Simulation summary

| compound | space group | case | method | remark | result |
|---|---|---|---|---|---|
| monoclinic CoFeNiPt | P2/m | zinc-for-iron substitution, x_Zn = 12.5% | DFT-PBEsol | - | lattice constant a 4.349 Å; lattice constant b 2.633 Å; lattice constant c 4.404 Å; mean distance from the doped site to its 12 nearest neighbours 2.600 Å; change in volume per atom 0.293 % |
| monoclinic Ba₂MnO₃ | C2/c | neutral vacant barium site (site 1 of 2), supercell of 24 atoms | PBEsol+U | not the ground state | net spin moment of the cell 18 μB; largest spin moment on one atom 4.430 μB |
| 4H-Ge | P6₃/mmc | neutral single vacancy (site 2 of 2), 32-site supercell, all Δμ = 0 relative to the elemental phases | PET-MAD-S 1.6 (machine-learned potential) | - | formation energy 2.49 eV |
| tetragonal Ag₉AuIn₂ | P4/mmm | neutral antisite gold on the indium sublattice, 24-site supercell, all Δμ = 0 relative to the elemental phases | DFT (r2SCAN) | - | formation energy -0.11 eV |